First-principles data

LuSBr [Pmmn, #59], neutral missing S atom, 24-atom cell, from the pure elements by r2SCAN+D3(BJ) -> ΔEf 5.31 eV
double perovskite Cs₂NaSbCl₆, neutral missing Cl atom, 40-atom cell, from the pure elements by GGA-PBEsol -> ΔEf 2.81 eV
Sr₂Ca₄La [P3m1, #156], neutral Sr antisite on the La site, 28-atom cell, from the pure elements by HSE (remark: doubtful: it includes the strain energy of another functional's geometry) -> ΔEf 0.06 eV
TaSn₂S₃Se₃ [P3m1, #156], neutral Se antisite on the Sn site (site 2 of 2), 36-atom cell, from the pure elements by DFT-LDA (remark: doubtful: it includes the strain energy of another functional's geometry) -> ΔEf 1.68 eV